DFT results

Crystal; System; Method; Remark; Mo 3d5/2 binding energy (referenced to the Fermi level, calibrated to one measured line) [eV]; XPS chemical shift of Mo 3d5/2 from the substrate component [eV]
Mo(110) (clean surface); "surface Mo atom (bonded to 10 Mo, and to Si of the adsorbate; 0.1 Å above the adsorbate-free surface's top heavy atom; one of 3 alike) beside intact adsorbed SiH2, coverage 0.89 per nm²"; RPBE ΔSCF on r2SCAN+rVV10 geometries; "its lab check passed, but had no case like this; at best metastable, as a reacted form is lower"; 227.73; -0.17